Simulation summary

crystal & case & functional & remark & effective correlation energy U_eff at charge state +1 [eV] \\
\hline
C interstitial near the nitrided SiO2/4H-SiC interface on the polar faces & 5.5 Å into the amorphous SiO2 from interface 1, the Si face, (0001), of 4H-SiC against nitrided SiO2, bonded to 1 O + 1 Si at charge +2, bonded to 1 O + 2 Si at charge -1 & HISS & one site in one model; includes a wider rearrangement of the stack; the same calculation in HSE06 missed its lab check & -0.45 \\